Hf_Ta (site 3 of 3) in intermetallic Ta5Ru3 [P4/mmm, no. 123] (1 in 20) was studied in PBEsol, where its substitution energy E_sub equals -0.52 eV.

Sc_Fe in R-phase BiFeO3 (1 in 8) was studied in PBEsol, where its substitution energy E_sub equals -5.38 eV.